Calculated properties

ordered Hf0.5Ti0.5O2 (space group #6), at the lattice parameters of HfZrO4 by HSE06 hybrid DFT => computed smallest direct gap 4.056 eV
ordered Ti0.25Zr0.75Pt (space group #47) by PET-OMat-S (machine-learned potential) => volume 18.3 Å³/atom
MnFeGe2 (space group #123), (100) in-plane biaxial strain of -2.25% by r2SCAN meta-GGA (remark: doubtful: this method may have relaxed the cell to another structure than the given one) => density of states within about 0.2 eV of the Fermi level 0.559 states/eV per atom, mean Fermi velocity 4.828 10⁵ m/s, spin polarisation near the Fermi level -23.37 %, largest spin moment on one atom 3.787 μB, mean in-plane stress, positive in tension 3.402 GPa
V4AlSn (space group #97) by r2SCAN meta-GGA => elastic constant C33 289.7 GPa, elastic constant C44 31.12 GPa, Poisson's ratio (Hill average) 0.396, longitudinal speed of sound in a polycrystal 5.391 km/s, transverse speed of sound in a polycrystal 2.233 km/s, elastic Debye temperature 300.8 K